According to ωB97M(2)//PBE0-D3(BJ), the gas-phase reaction SnH3(iPr) → SnH4 + propene (remark: not checked against measurements) has a one-step enthalpic barrier at 298 K of 352.3 kJ/mol.
According to r2SCAN + Landauer transport, the Σ49 (853)[-111] symmetric tilt grain boundary in fcc Ir (remark: this method missed its lab check; may not be converged) has a resistance–area product (RA) of 0.690 fΩ m², an average reflection probability R of 58.0 % and a Landauer conductance per unit area of 0.8401 ×10¹⁵ S/m².
According to RPBE//rev-vdW-DF2, MoCp(CO)(NO) adsorbed on Mo(110) (remark: the same calculation in rev-vdW-DF2 missed its lab check) has a formation energy referenced to solid Mo and gas-phase CH4, H2O, NH3 and H2 of 7.54 eV.
According to r2SCAN-D4//ωB97X-D3(BJ), the gas-phase ligand-exchange reaction Ga(CH3)3 + SiH(CH3)3 → GaH(CH3)2 + Si(CH3)4 (remark: not checked against measurements) has a Δ_rH(298 K) of -14.5 kJ/mol.
At the transition-state theory on r2SCAN+rVV10 level, a single Cu adatom on W(110) with Cu in a quarter of its top layer (remark: not checked against measurements; the added element's arrangement is assumed) shows a jump rate per path along the easiest diffusion direction at 25 °C of 27000 s⁻¹, a jump rate per path along the easiest diffusion direction at 100 °C of 1.1e+06 s⁻¹, a jump rate per path along the easiest diffusion direction at 250 °C of 7.3e+07 s⁻¹ and a jump rate per path along the easiest diffusion direction at 400 °C of 7.5e+08 s⁻¹.
According to PBEsol on r2SCAN+rVV10 geometries, an unsupported 6-cation-layer HfO2 (110) slab cleaved from the tetragonal P42/nmc phase (indices for (a, b, c) = (3.6, 3.6, 5.2) Å, 1 HCl(ads) per 26 Å² on each side) (remark: not checked against measurements; the film left that phase as it relaxed, and what it became depends on the search; the bare film was held to its symmetry) has an average adsorption energy E_ads per HCl molecule, referenced to the clean slab (negative if favourable) of -2.919 eV.
According to r2SCAN+rVV10, the reaction Ru(tmm)(CO)3 → Ru(tmm)(CO)2* + CO (Ru(tmm)(CO)3 = tricarbonyl(trimethylenemethane)ruthenium) at a full inhibitor layer of acetylacetone (enol) (bound by Hacac + OH* → C5H7O2* + H2O; 2.8 per nm²) on wurtzite CoO(0001) with 5.7 bridging OH per nm² (a model of native cobalt oxide) (A = 1.40 nm² per cell) has a Bader net atomic charge of the reacting O at the saddle point of -1.23 e, a Bader net atomic charge of the reacting Ru at the saddle point of 0.87 e and a Bader net atomic charge of the reacting C at the saddle point of 1.16 e.
According to ωB97M-V/SMD//B3LYP-D4 with no outer waters, [Ni(C2H2N3)(H2O)5]+ in water (octahedral, triplet, ligand bound by 1 ring N; ligand, in any protonation state: 1,2,4-triazole) has an IAO charge on Ni of 1.38 e, an intrinsic atomic orbital charge on the 1,2,4-triazole ligand of -0.75 e, an average net charge per water ligand from IAO population analysis of 0.07 e, a most positive H atomic charge (IAO) of 0.434 e and a spin density condensed to the nickel atom of 1.76.
According to r2SCAN+rVV10, a gain peak (mostly the O-H stretch of hydrogen-bonded OH bonded to Si; the lower in wavenumber of 2 such) in the infrared difference spectrum (after less before, reacting groups only, field normal to the surface, 20 cm-1 line width) of the step O-H* + SiMe3(NMe2) → O-SiMe2(NMe2)* + CH4 on SiO2 (amorphous, surface OH: 4.1 nm⁻²) (in-plane cell area of 1.5 nm²) (remark: such values missed their lab check in r2SCAN+rVV10; one small patch, and a learned potential made the glass; noisy force constants; the product may have lower forms) has a harmonic vibrational wavenumber ν̃ of 2391 1/cm.
According to PBE0-D3(BJ), gaseous Cu(nacnac)(vtms) (nacnac: N,N'-dimethyl-2,4-pentanediiminato, vtms: vinyltrimethylsilane) has a permanent dipole moment of 0.16 D, an orbital energy of the HOMO of -5.13 eV, a theoretical frontier orbital energy gap of 4.79 eV, a ZPE of 918.7 kJ/mol, a standard entropy S° at 298 K of 639 J/(mol K) and a wavenumber of the strongest IR-active mode in the harmonic approximation of 1543 1/cm.
At the HISS + transition-state theory with a kT/h prefactor level, a regular Al-O bond near the interface of Al2O3 on cation-terminated In0.5Ga0.5As(001) (1.3 Å into the amorphous Al2O3 from interface 1, the upper cation-terminated (001) face of In0.5Ga0.5As against Al2O3, total charge 0, reaction: among the atoms of Al-O + H2, a step that breaks Ga-O, O-Al, O-Al and H-H and forms Ga-H, In-O and O-H) (remark: one path at one site in one model; a more direct path may be much lower; not checked against measurements) shows a decadic logarithm of the ZPVE-corrected rate constant of the reverse reaction in s⁻¹ at 125 °C of 0.7 and a decadic logarithm of the ZPVE-corrected rate constant of the reverse reaction in s⁻¹ at 400 °C of 5.9.
At the vdW-DF2 level, AlMe2(OiPr) adsorbed on bare Co(0001) (coverage 0.68 × 10¹⁴ cm⁻², molecular state) (remark: at best metastable, as a reacted form is lower in r2SCAN+rVV10) shows a shortest O-Co bond length between adsorbate and surface of 2.07 angstrom.
At the r2SCAN+rVV10 on rescaled r2SCAN geometries level, one fluorine atom captured by a single vacancy in tantalum (Im-3m, cubic) (F coordination: 5 Ta, incl. E_f(vacancy), F source: F2 gas) (remark: not checked against measurements) shows a solution energy without ZPE correction of -0.66 eV and a zero-point-corrected dissolution energy (zero-point term from r²SCAN) of -0.65 eV.
According to PBE0-D3(BJ)//ωB97X-D3(BJ), the gas-phase ion-pair formation e⁻ + Sn(CH2Ph)Cl3 → Sn(CH2Ph)Cl2⁺ + Cl⁻ + e⁻ (remark: not checked against measurements) has a thermodynamic threshold energy at 0 K of 7.51 eV.
According to r2SCAN+rVV10, a slab model of the monoclinic Hf0.5Zr0.5O2 (001) surface (P21/c, free-standing, 6 cation layers) (Hf and Zr on alternate atomic planes, top and bottom surfaces each with 2 O exchanged for 2 NH per 27 Å² cell) (remark: not checked against measurements; sensitive to the arrangement of H) has a ⟨d(NH2–cation)⟩ for NH2 shared by 2 cations (higher-vacuum-level surface) of 2.40 angstrom, an average Bader charge q(NH2) at sites with 2 nearest-neighbour cations on the face of higher vacuum level of -0.69 e, an average metal–oxygen bond distance for O bonded to 2 cations on the side with the higher vacuum level of 2.01 angstrom, a mean Bader charge q_B of oxygen with 2 cation neighbours at the face where the vacuum level is higher of -1.27 e, an average metal–oxygen bond distance for O bonded to 3 cations on the side with the higher vacuum level of 2.07 angstrom and a mean Bader charge q_B of oxygen with 3 cation neighbours at the face where the vacuum level is higher of -1.29 e.
At the r2SCAN+rVV10 level, a Cl atom (bonded to W; one of 6 alike) of gaseous tungsten hexachloride (WCl6) (isolated molecule) shows a bonded Cl–W distance of 2.29 angstrom.
According to r2SCAN+rVV10//rev-vdW-DF2, the loss of one CH3CH(CH2)CH3 ligand from Ta(CH3CH(CH2)CH3)Br4* to form TaBr4* and CH3CH(CH2)CH3* on aluminum-terminated Al3Ta(110) (remark: the same calculation in rev-vdW-DF2 missed its lab check; the barrier may be too low, as DFT didn't follow the whole path) has an activation energy from the adsorbed reactant of 0.40 eV.
At the r2SCAN with semicore states level, an O atom (bonded to 3 In and 1 Ga at 1.89 to 2.29 Å) in low-density a-InGaZnO4 model with ρ = 5.24 g·cm⁻³ (pristine structure from quench run 6) (remark: such values missed their lab check; a learned potential made the glass) shows a ¹⁷O quadrupole coupling constant (C_Q) of 2.24 MHz.
At the ωB97X-D3(BJ) level, the transition state of the gas-phase reaction HfCp2Cl2 + Si(OH)(NH2)3 → Hf(OSi(NH2)3)CpCl2 + CpH (singlet path; second reactant: a molecular model of a silanol on nitride; surface modeled: silicon nitride) (remark: another of the model's groups binds in the highest saddle, which may lie too low) shows a bond-forming H···C distance of 1.31 angstrom and a Mayer bond order of the incipient H···C bond of 0.55.
According to scalar-relativistic r2SCAN, an isolated system of two neutral nitrogen atoms (b = 0 trajectory on the lowest electronic state found, as a function of relative translational energy) (remark: not checked against measurements) has a minimum internuclear distance at a collision energy of 1 eV of 0.828 angstrom, a minimum internuclear distance at a collision energy of 3 eV of 0.811 angstrom, a minimum internuclear distance at a collision energy of 10 eV of 0.763 angstrom, a minimum internuclear distance at a collision energy of 30 eV of 0.680 angstrom, a minimum internuclear distance at a collision energy of 100 eV of 0.543 angstrom and a minimum internuclear distance at a collision energy of 300 eV of 0.3855 angstrom.
According to r2SCAN+rVV10, Hf(NEtMe)4 adsorbed on a free monolayer of WSe2 (coverage 0.66 × 10¹⁴ cm⁻², molecular state) has a shortest non-bonded adsorbate H to surface Se distance of 3.04 angstrom and a largest change in Hf-N bond length on adsorption of -0.020 angstrom.
According to HSE06//r2SCAN+rVV10, the removal of one surface atom as MgCl2(g) on HCl/MgO(100) (5.7 molecules nm⁻² adsorbed on the clean surface) (surface area of 1.41 nm² per cell) (remark: not checked against measurements; a rebuilt layer, which a real surface needn't reach; an upper bound) has a lowest removal energy found among the sites, with any ligands supplied by the surface of 2.36 eV.
According to LAK on r2SCAN geometries, the 3C polytype of SiC (F-43m) with aluminum substituting for 3.12% of the silicon at a dopant density of 1.5×10²¹ cm⁻³ (periodic dopants in the neutral charge state, lattice vectors of the r2SCAN-relaxed undoped host, spin-orbit effects omitted) (remark: not checked against measurements) has a zone-folding-corrected Fermi velocity ratio v_F(doped)/v_F(undoped band) of 0.94, an unfolded spectral weight at the Fermi wave vector k_F of 86 %, an Al character of the band at the Fermi surface of 2.9 % and a fraction of the band on the replaced host atom prior to doping, at the Fermi surface of 0.9 %.
According to r2SCAN with semicore states, an O atom (bonded to 2 In and 1 Zn at 1.99 to 2.09 Å) in amorphous InGaZnO_x (In/Ga/Zn molar ratio 4/1/1) (pristine structure from quench run 3) (remark: such values missed their lab check; a learned potential made the glass) has a ¹⁷O quadrupole coupling constant (C_Q) of 5.55 MHz.
At the r2SCAN+rVV10 level, a single Co adatom on Cu(111) under 3% of biaxial tension (remark: not checked against measurements) shows an adatom migration barrier for hopping in the most favourable direction of 0.044 eV.
According to ωB97M-V//ωB97X-D3(BJ), gas-phase AsFBr fragmenting into AsF and atomic bromine (remark: not checked against measurements) has a BDE(0 K) of 2.67 eV.
According to harmonic transition-state theory on rev-vdW-DF2, the surface reaction Al(CH3)2Cl* + TiBr4* → Al(CH3)2BrCl* + TiBr3* on the Al-terminated γ-TiAl(110) surface (remark: this method missed its lab check on barriers; the program warned about an electronic state; close to its periodic image, so may depend on the cell's size; only an estimate, as no saddle converged; further bonds break past the saddle) has a log10 of the forward rate constant in s⁻¹ at 200 °C, per site at unit coverages of 1.0, a log10 of the forward rate constant in s⁻¹ at 300 °C, per site at unit coverages of 2.9, a log10 of the forward rate constant in s⁻¹ at 400 °C, per site at unit coverages of 4.2 and a log10 of the reverse rate coefficient in s⁻¹ per surface site at 300 °C, for unit coverages of the reacting species of 4.8.
According to B3LYP-D4/C-PCM with no outer waters, aqueous [TeOF4(OH)]⁻ (octahedral, singlet) has a bond distance d(O–H) for the H with the most positive atomic charge of 0.977 angstrom, a zero-point energy of 64.1 kJ/mol and a ligancy of Te of 6.
At the rev-vdW-DF2 on r2SCAN+rVV10 geometries level, one Xe atom in phosphosilicate glass with one P to eight Si (modelled as Si32P4O74) (at one cell's lowest site, centred 3 Å from the nearest atom of the undisturbed glass, closest contact Xe to O 3.21 Å) (remark: not checked against measurements; the glass is a bond-switching model) shows a solution energy E_sol (gas-phase reference, negative = bound) of -0.11 eV.
According to RPBE//rev-vdW-DF2, H(ads) on Rh(111) predosed with Cl to 4.0 atoms per nm² (in-plane cell area 1.01 nm²) (remark: the same calculation in rev-vdW-DF2 missed its lab check on clean surfaces) has an E_form (ref. H2(g)) of -0.16 eV and an adsorption energy relative to that on the clean surface (positive = destabilized) of 0.21 eV.
At the r2SCAN level, a scandium monovacancy in ScAl2 (Fd-3m, cubic) (remark: this method missed its lab check on diffusion in compounds) shows a diffusion energy barrier of 0.94 eV and a diffusion activation energy Q, E_f + E_m, stoichiometric composition at 300 °C of 2.94 eV.
According to LAK on r2SCAN geometries, a Ga atom (bonded to 4 O; 3.88 Å from the defect) at interstitial H (charge +1; as a hydroxyl; nearest metals Zn at 2.3 Å, Zn at 2.4 Å, Zn at 2.8 Å, In at 2.9 Å and Zn at 2.9 Å) in amorphous In-Ga-Zn oxide (In:Ga:Zn = 4:2:3) (remark: such values missed their lab check; a learned potential made the glass; the sign means little, as η is near 1) has a gallium-71 quadrupolar coupling C_Q of 10.3 MHz.